First-principles data

Compound; Symmetry; Case; observed; Theory; Remark; Calculated direct gap E_g,dir [eV]
W2S3Se; P2/m; -; -; HSE06 hybrid DFT; -; 1.872
trigonal In₂GaP₂Sb (112̄0) surface; P3m1; 4.3-Å-thick slab; -; HSE06 hybrid DFT; -; 2.382
hexagonal-diamond germanium (0001) surface; -; 10.0 Å slab, dangling bonds saturated with H; -; GGA-PBE; doubtful: the gap is so narrow that the bands may be crossed or inverted; 0.106
monoclinic SnGeSb₄Se₄Te₄; Cm; nanosheet, layer number N = 1; -; HSE06 hybrid DFT; doubtful: the step to a band edge, which was taken from another method's bands, may not hold here; 0.414
orthorhombic Al₂PAs (100) surface; Pmn2₁; 9.9-Å-thick slab; -; HSEsol; -; 1.469
alpha-cesium chloride (110) surface; -; 5.7-Å-thick slab; bulk CsCl (Pm-3m): band gap = 8.0 eV; PBE+D3(BJ); -; 4.411
rhombohedral Zn₂PI (112̄0) surface; R3m; 6.0-Å-thick slab; -; HSE06@PBE; -; 2.924
delafossite YCuO₂ (112̄0) surface; R3̄m; 7.0-Å-thick slab; -; HSE06 hybrid DFT; -; 3.401
monoclinic Bi₄Sb₂STe₈; C2/m; nanosheet, 2L; -; HSE06 hybrid DFT; -; 0.889
InI; Cmcm; sheet, 3 layers; -; HSE06@PBE; -; 1.963
tetragonal Pb₃SSeTe (100) surface; I4mm; 6.5-Å-thick slab; -; HSE06 hybrid DFT; -; 1.206
InGaBP3; P3m1; -; -; HSEsol; -; 0.898
Sn2S3Se; C2/m; -; -; GLLB-SC; -; 1.900
In3Ga2As5; Imm2; (100) surface, 4.2 Å film; -; PBE0; -; 2.842
trigonal ScGaN₂ (112̄0) surface; P3m1; 10.1-Å-thick slab; -; r2SCAN meta-GGA; -; 2.273
indium(III) phosphide (110) surface; -; 6.2-Å-thick slab; bulk InP (sphalerite, F-43m): band gap = 1.35 eV (at Γ); HSE06@PBE; -; 1.744